Calculated properties

Task: estimate the SCAN+rVV10 result for ordered Hf₀.₅Zr₀.₂₅Ti₀.₂₅SSe (P1).
Answer: formation energy -1.59 eV/atom

Task: estimate the PET-MAD-S 1.6 (machine-learned potential) result for intermetallic CaZnSn (C2/m).
Answer: formation energy -0.54 eV/atom

Q: What does r2SCAN+D3(BJ)+SOC give for CaZnGa2 (R-3m)?
A: The theoretical band gap is 0.00 eV.

Task: estimate the GGA-PBEsol result for Al₄NSb₃ (I4̄2m).
Answer: lowest optical phonon at the zone centre (negative if imaginary) 75.33 cm⁻¹

Task: estimate the rVV10 result for Hf₂ZrSe₄Te₂ (P3m1) (external pressure of 3 GPa).
Answer: volume 25.7 Å³/atom

Q: What does SevenNet-l3i5 (machine-learned potential) give for Ca₂PtN₂ (calcium platinum nitride) (I4/mmm)?
A: The lowest optical phonon at the zone centre (negative if imaginary) is 123.9 cm⁻¹.

Task: estimate the GGA-PBEsol result for LiO2Cl (C2/c).
Answer: mean distance from the Li site to its 6 nearest neighbours 2.239 Å

Task: estimate the MACE-MPA-0 (machine-learned potential) result for 4H hexagonal Ag (+2.4% strain along [112̄0], no Poisson relaxation) (remark: without LO-TO splitting).
Answer: highest zone-center phonon frequency 139 cm-1

Q: What does GGA-PBEsol give for intermetallic Ta₇Cr (Cmmm)?
A: The bulk modulus is 211 GPa.

Task: estimate the GGA-PBEsol result for CuMoO4-III (P-1) (-3% biaxial strain in the (010) plane) (remark: not the ground state; doubtful).
Answer: lowest optical phonon at the zone centre (negative if imaginary) 111.4 cm⁻¹

Task: estimate the r²SCAN result for ordered Mg₀.₇₅Cd₀.₂₅Te₀.₂₅S₀.₇₅ (R3m) (under uniaxial strain of -0.5% in the [112̄0] direction).
Answer: energy relative to the unstrained cell 0.100 meV/atom and uniaxial stress, positive in tension -0.252 GPa

Task: estimate the HSE06 result for Mg₃PBr₃ (Pm3̄m) (remark: without LO-TO splitting).
Answer: highest zone-center phonon frequency 248 cm-1

Task: estimate the GGA-PBEsol result for ordered CdSnS₀.₅SeTe₀.₅ (Pmm2) (remark: without LO-TO splitting).
Answer: highest zone-center phonon frequency 184 cm-1

Q: What does r²SCAN give for HfTiSi (hafnium titanium silicide) (I4/mmm) (remark: doubtful)?
A: The Drude plasma energy (mean over directions) is 4.093 eV and the Drude plasma energy (along c) is 3.890 eV.

Q: What does MACE-MPA-0 (machine-learned potential) give for BaTa₂O₆ (barium tantalum oxide) (P4/mmm)?
A: The volume is 14.6 Å³/atom.

Task: estimate the rVV10 result for SnPt₂Se₆ (tin platinum selenide) (P3̄m1) (+1.5% equibiaxial strain in (0001)).
Answer: lowest optical phonon at the zone centre (negative if imaginary) 25.62 cm⁻¹

Q: What does SCAN+rVV10 give for ZrSi₄C₅ (P3m1)?
A: The theoretical smallest direct gap is 1.271 eV.

Q: What does PET-OMat-S (machine-learned potential) give for intermetallic HfTaWMo (Cmm2)?
A: The bulk modulus is 188 GPa.

Q: What does BEEF-vdW give for Ca8N2P2TeSe (Amm2)?
A: The volume is 24.1 Å³/atom.

Task: estimate the PET-OMat-S (machine-learned potential) result for ordered Cd₀.₅Zn₀.₅GeBi₂ (I4̄).
Answer: volume 34.9 Å³/atom

Task: estimate the r²SCAN result for K3RbMg4Bi4 (I4mm).
Answer: mean electron effective mass 0.10 m_e

Task: estimate the HSE06+D3(BJ) result for Al4Te3SeAt4 (P1).
Answer: formation energy -0.69 eV/atom

Task: estimate the GGA-PBEsol result for LuScCu₂O₂S₂ (P4mm).
Answer: mean electron effective mass 0.31 m_e

Q: What does GGA-PBEsol give for CsK₂Ag₃Sb₂ (cesium potassium silver antimonide) (R3̄m)?
A: The theoretical smallest direct gap is 0.986 eV.